First-principles data

formula, symmetry, case, method, ionization energy [eV]
chalcopyrite AgInSe2, "I-42d, tetragonal", "(110) slab, 4.4 Å slab", PBE+D3(BJ), 5.86
rhombohedral Zn2SSe, "R3m, rhombohedral", "(11-20) slab, 7.9 Å slab", DFT (PBE), 5.90